Computed values

At the r2SCAN+U level, CoCrO4 (space group Cmcm) (at 600 K) shows a lattice thermal conductivity κL of 4.1 W/m·K, a κ_lat without phonon-isotope scattering of 4.1 W/m·K, a phonon thermal conductivity κph in grains of size 100 nm of 3.3 W/m·K, a lattice thermal diffusivity αL of 1.3 mm²/s, a constant-volume heat capacity of 3.14 MJ/(m³ K) and a mode-heat-capacity-weighted average anharmonic linewidth as a percentage of frequency of 3.9.